{"formula": "SiAsTe3", "sg": "R-3", "xc": "DFT-HSE06", "magnetic moment [μB per atom]": 0.00}
{"formula": "Ba4Bi3HgO12", "sg": "R-3c", "xc": "DFT-PBEsol", "D_calc [g/cm^3]": 8.20, "energy above the convex hull of competing phases [meV atom⁻¹]": -8, "Fermi-level density of states [per eV per atom]": 0.08}
{"formula": "half-Heusler SnAuMg", "xc": "DFT-r2SCAN", "D_calc [g/cm^3]": 8.46, "energy above the convex hull of competing phases [meV atom⁻¹]": -66, "cohesive energy of the solid [eV per atom]": 3.27, "Fermi-level density of states [per eV per atom]": 0.33}
{"formula": "rhombohedral ordered KCdWTe2I1.5Cl1.5", "sg": "R3", "xc": "r²SCAN+rVV10", "E_form [eV per atom]": -0.88}
{"formula": "tetragonal MgCeSbN", "sg": "P4/nmm", "xc": "DFT-r2SCAN", "volume [Å3/atom]": 21.5}
{"formula": "Zn4Te3S", "sg": "Pmc21", "xc": "r²SCANh", "electronic part of the relative permittivity (εel)": 6.83, "frequency of the lowest Γ-point optical mode [cm^-1]": 46, "highest Γ-point phonon frequency including LO–TO splitting [cm^-1]": 300}
{"formula": "trirutile-type magnesium bismuthate", "case": "temperature: 300, grain: 50", "xc": "DFT-r2SCAN", "maximum directional lattice thermal conductivity at 300 K from the Boltzmann transport equation with r2SCAN [W/mK]": 13.62, "Tr(κL)/3 of the isotopically pure material at 300 K (BTE, r2SCAN functional) [W/mK]": 13.55, "relative weight of four-phonon processes in the scattering of heat-conducting phonons at 300 K (r2SCAN Boltzmann transport) [%]": 4.8, "phonon mean-free-path at a normalised accumulated thermal conductivity of 0.5 at 300 K (Peierls–Boltzmann equation, r²SCAN) [nm]": 76.2, "r2SCAN-BTE κl ∥ a at 300 K [W/mK]": 13.46, "lattice thermal cond. κ_latt ∥ b (T = 300 K, r2SCAN, Boltzmann eq.) [W/mK]": 13.46}
{"formula": "orthorhombic zinc manganese sulfide (Zn2MnS3)", "sg": "Imm2", "xc": "DFT-r2SCAN", "D_calc [g/cm^3]": 3.86, "energy above the convex hull of competing phases [meV atom⁻¹]": 13, "cohesive energy of the solid [eV per atom]": 3.51}